When a neutral In vacancy (V_In) in TaNbIn (I4mm) (pure-element reservoirs, 27-atom supercell) is calculated with r2SCAN meta-GGA, the ΔEf is 3.34 eV.